First-principles data

monoclinic ZrO<sub>2</sub>, lanthanum substituting for zirconium next to the hydrogen interstitial, charge -1, spin 1/2, about C1 symmetry, nucleus: Zr with 7 O at 2.09 to 2.27 Å, 3.32 Å from the atom with the most spin / r2SCAN on HSE06 geometries (remark: this charge is never the stable one) / Voronoi spin population of the atom 0.133 electrons
4H-SiC [P6<sub>3</sub>mc, no. 186], fluorine substituting for carbon next to vanadium substituting for silicon, 4H polytype, charge +1, spin 3/2, on the hexagonal site of C and the quasi-cubic site of Si, about C1 symmetry, nucleus: Si with 4 C at 1.87 to 1.89 Å, 5.31 Å from the atom with the most spin / DD-PBE0 on HSE06 geometries (remark: this charge is never the stable one; a state with opposed spins is lower; the ground state is unsure) / Voronoi spin population of the atom 0.026 electrons
baddeleyite-type HfO<sub>2</sub>, niobium substituting for hafnium next to the fluorine interstitial, charge -2, spin 1, about C1 symmetry, nucleus: F with 3 Hf at 2.19 to 2.40 Å and 5 O at 2.28 to 2.51 Å, part of the defect, 3.26 Å from the atom with the most spin / HSE / Voronoi spin population of the atom 0.007 electrons / PAW-sphere p spin population of the atom 0.001 electrons
3C-GaP, cadmium substituting for gallium next to zinc substituting for gallium, charge -1, spin 1/2, about Cs symmetry, nucleus: P with 4 Ga at 2.36 to 2.37 Å, 7.55 Å from the atom with the most spin / DD-PBE0 on HSE06 geometries / Voronoi spin population of the atom 0.027 electrons
diamond cubic Si [Fd-3m, no. 227], substitutional aluminum impurity next to a substitutional gold impurity, charge 0, spin 1, about C3v symmetry, nucleus: Si with 4 Si at 2.34 to 2.36 Å, 3.91 Å from the atom with the most spin, mean of 6 alike / r2SCAN on HSE06 geometries (remark: the ground state is unsure) / Voronoi spin population of the atom 0.033 electrons
zinc-blende SiGe [F-43m], Hg on Si's site, an ordered alloy, charge 0, spin 1, about C3v symmetry, nucleus: Ge with 4 Si at 2.40 to 2.41 Å, 3.83 Å from the atom with the most spin, mean of 6 alike / DD-PBE0 on HSE06 geometries (remark: the ground state is unsure) / Voronoi spin population of the atom 0.032 electrons
α-quartz SiO<sub>2</sub>, carbon substituting for silicon next to the lithium interstitial, charge 0, spin 1/2, about C1 symmetry, nucleus: Si with 4 O at 1.61 to 1.62 Å, 2.92 Å from the atom with the most spin / DD-PBE0 on HSE06 geometries / Voronoi spin population of the atom 0.012 electrons
rutile SnO<sub>2</sub>, calcium substituting for tin, charge +1, spin 3/2, about Cs symmetry, nucleus: Sn with 6 O at 1.98 to 2.13 Å, 2.13 Å from the atom with the most spin / HSE (remark: the ground state is unsure) / Voronoi spin population of the atom -0.007 electrons / s-orbital spin population in the atom's PAW sphere -0.003 electrons / PAW-sphere p spin population of the atom -0.007 electrons / atomic d spin population ρ<sub>d</sub> (PAW sphere) -0.003 electrons / f component of the site's PAW-sphere spin magnetisation 0.001 electrons